Crystal, Method, Remark, "Adsorption energy at the step's foot, from the free atom (negative if bound) [eV]"
one adsorbed Mo atom at a step along the close-packed direction of Mo(110) with an alternating Mo–Al edge, DFT (PBEsol), "the same calculation in r2SCAN+rVV10 missed its lab check on metal adatoms; the adatom is metastable, as it's lower once it enters or rearranges the surface; the added element's arrangement is assumed", -6.535